DFT results

When Rb2SrCdF6 (rubidium strontium cadmium fluoride) in No. 225 is calculated with r2SCAN with spin–orbit coupling, the VB spin splitting is 0.00 meV, the valence-band linear Rashba/Dresselhaus spin-splitting coefficient is 0.00 eV Å, the energy separation of the spin-split conduction bands is 0.00 meV and the conduction-band spin-splitting coefficient α is 0.00 eV Å.
We ran r2SCAN with spin–orbit coupling on Tl6PbBr8 (thallium lead bromide) in No. 148 and found that its VB spin splitting is 0.00 meV, its valence-band linear Rashba/Dresselhaus spin-splitting coefficient is 0.00 eV Å, its energy separation of the spin-split conduction bands is 0.00 meV and its conduction-band spin-splitting coefficient α is 0.00 eV Å.
When BaTaF7 (barium tantalum fluoride) in No. 11 is calculated with r2SCAN with spin–orbit coupling, the VB spin splitting is 0.00 meV, the valence-band linear Rashba/Dresselhaus spin-splitting coefficient is 0.00 eV Å, the energy separation of the spin-split conduction bands is 0.00 meV and the conduction-band spin-splitting coefficient α is 0.00 eV Å.
When BaSi2O4(OH)2·2H2O in P21/c is calculated with r2SCAN with spin–orbit coupling, the VB spin splitting is 0.00 meV, the valence-band linear Rashba/Dresselhaus spin-splitting coefficient is 0.00 eV Å, the energy separation of the spin-split conduction bands is 0.00 meV and the conduction-band spin-splitting coefficient α is 0.00 eV Å.
When Rb3Tl2InCl6 (rubidium thallium indium chloride) in No. 12 is calculated with r2SCAN with spin–orbit coupling, the VB spin splitting is 0.00 meV, the valence-band linear Rashba/Dresselhaus spin-splitting coefficient is 0.00 eV Å, the energy separation of the spin-split conduction bands is 0.00 meV and the conduction-band spin-splitting coefficient α is 0.00 eV Å.
We ran r2SCAN with spin–orbit coupling on Tl3VSe4 (thallium vanadium selenide) in No. 217 and found that its VB spin splitting is 0.00 meV, its energy separation of the spin-split conduction bands is 0.00 meV and its conduction-band spin-splitting coefficient α is 0.06 eV Å.
When Hf2Pd2InSb (hafnium palladium indium antimonide) in No. 122 is calculated with r2SCAN with spin–orbit coupling, the VB spin splitting is 45 meV, the valence-band linear Rashba/Dresselhaus spin-splitting coefficient is 0.08 eV Å, the energy separation of the spin-split conduction bands is 0.00 meV and the conduction-band spin-splitting coefficient α is 0.06 eV Å.
We ran r2SCAN with spin–orbit coupling on PbInIO6 in No. 149 and found that its VB spin splitting is 4 meV, its energy separation of the spin-split conduction bands is 15 meV and its conduction-band spin-splitting coefficient α is 0.31 eV Å.
We ran r2SCAN with spin–orbit coupling on Ba4VN4 (barium vanadium nitride) in No. 2 and found that its VB spin splitting is 0.00 meV, its valence-band linear Rashba/Dresselhaus spin-splitting coefficient is 0.00 eV Å, its energy separation of the spin-split conduction bands is 0.00 meV and its conduction-band spin-splitting coefficient α is 0.00 eV Å.
When RbMoO3(IO3) in Pna21 is calculated with r2SCAN with spin–orbit coupling, the VB spin splitting is 6 meV and the energy separation of the spin-split conduction bands is 4 meV.
When MgGe2O5 in No. 2 is calculated with r2SCAN with spin–orbit coupling, the VB spin splitting is 0.00 meV, the valence-band linear Rashba/Dresselhaus spin-splitting coefficient is 0.00 eV Å, the energy separation of the spin-split conduction bands is 0.00 meV and the conduction-band spin-splitting coefficient α is 0.00 eV Å.
When LiSbS2 in R-3 is calculated with r2SCAN with spin–orbit coupling, the VB spin splitting is 0.00 meV, the valence-band linear Rashba/Dresselhaus spin-splitting coefficient is 0.00 eV Å, the energy separation of the spin-split conduction bands is 0.00 meV and the conduction-band spin-splitting coefficient α is 0.00 eV Å.
We ran r2SCAN with spin–orbit coupling on full-Heusler Sr2AuBi and found that its VB spin splitting is 0.00 meV, its valence-band linear Rashba/Dresselhaus spin-splitting coefficient is 0.00 eV Å, its energy separation of the spin-split conduction bands is 0.00 meV and its conduction-band spin-splitting coefficient α is 0.00 eV Å.
We ran r2SCAN with spin–orbit coupling on C10H10BrNS in No. 2 and found that its VB spin splitting is 0.00 meV, its valence-band linear Rashba/Dresselhaus spin-splitting coefficient is 0.00 eV Å, its energy separation of the spin-split conduction bands is 0.00 meV and its conduction-band spin-splitting coefficient α is 0.00 eV Å.
When In2TeS4 in No. 87 is calculated with r2SCAN with spin–orbit coupling, the VB spin splitting is 0.00 meV, the valence-band linear Rashba/Dresselhaus spin-splitting coefficient is 0.00 eV Å, the energy separation of the spin-split conduction bands is 0.00 meV and the conduction-band spin-splitting coefficient α is 0.00 eV Å.
We ran r2SCAN with spin–orbit coupling on NaRhGeO4 in No. 74 and found that its VB spin splitting is 0.00 meV, its valence-band linear Rashba/Dresselhaus spin-splitting coefficient is 0.00 eV Å, its energy separation of the spin-split conduction bands is 0.00 meV and its conduction-band spin-splitting coefficient α is 0.00 eV Å.
When SrMgNiH4 (strontium magnesium nickel hydride) in No. 198 is calculated with r2SCAN with spin–orbit coupling, the VB spin splitting is 10 meV and the energy separation of the spin-split conduction bands is 0.00 meV.
When K2Na3P3O10 in C2/c is calculated with r2SCAN with spin–orbit coupling, the VB spin splitting is 0.00 meV, the valence-band linear Rashba/Dresselhaus spin-splitting coefficient is 0.00 eV Å, the energy separation of the spin-split conduction bands is 0.00 meV and the conduction-band spin-splitting coefficient α is 0.00 eV Å.
When Tl2AgPaTe4 (thallium silver protactinium telluride) in No. 10 is calculated with r2SCAN with spin–orbit coupling, the VB spin splitting is 0.00 meV, the valence-band linear Rashba/Dresselhaus spin-splitting coefficient is 0.00 eV Å, the energy separation of the spin-split conduction bands is 0.00 meV and the conduction-band spin-splitting coefficient α is 0.00 eV Å.
We ran r2SCAN with spin–orbit coupling on Cs2AuIF8 in No. 71 and found that its VB spin splitting is 0.00 meV, its valence-band linear Rashba/Dresselhaus spin-splitting coefficient is 0.00 eV Å, its energy separation of the spin-split conduction bands is 0.00 meV and its conduction-band spin-splitting coefficient α is 0.00 eV Å.
We ran r2SCAN with spin–orbit coupling on Sr3Zn2O4Cl2 in No. 139 and found that its VB spin splitting is 0.00 meV, its valence-band linear Rashba/Dresselhaus spin-splitting coefficient is 0.00 eV Å, its energy separation of the spin-split conduction bands is 0.00 meV and its conduction-band spin-splitting coefficient α is 0.00 eV Å.
When scolecite (CaAl2Si3O10·3H2O) is calculated with r2SCAN with spin–orbit coupling, the VB spin splitting is 0.00 meV and the energy separation of the spin-split conduction bands is 0.00 meV.
When CsCaVO4 in P21/m is calculated with r2SCAN with spin–orbit coupling, the VB spin splitting is 0.00 meV, the valence-band linear Rashba/Dresselhaus spin-splitting coefficient is 0.00 eV Å, the energy separation of the spin-split conduction bands is 0.00 meV and the conduction-band spin-splitting coefficient α is 0.00 eV Å.
When NaC4N3 in No. 2 is calculated with r2SCAN with spin–orbit coupling, the VB spin splitting is 0.00 meV, the valence-band linear Rashba/Dresselhaus spin-splitting coefficient is 0.00 eV Å, the energy separation of the spin-split conduction bands is 0.00 meV and the conduction-band spin-splitting coefficient α is 0.00 eV Å.